Simulation summary

Compound  Symmetry  Theory  Remark  Density of states within about 0.2 eV of the Fermi energy [states/eV per atom]  Largest local magnetic moment (spin contribution) [Bohr magnetons]  Largest orbital moment magnitude on any atom [Bohr magnetons]
VMnFeMg  F-43m, cubic  PBEsol+SOC  doubtful  0.897  1.898  0.047